Simulation summary

A Ga dopant on a Si site complexed with interstitial O (Ga_Si–Oᵢ) in 4H-SiC (P6₃mc) (4H polytype, charge +1, on the Si site with 4 C at 1.88 to 1.89 Å and the C site with 4 Si at 1.88 to 1.90 Å) was studied in r2SCAN meta-GGA (remark: such values missed their lab check), where its mean initial-state C 1s binding energy shift of 2 atoms at 4.3 Å from the defect centre, relative to the pristine crystal equals 0.66 eV.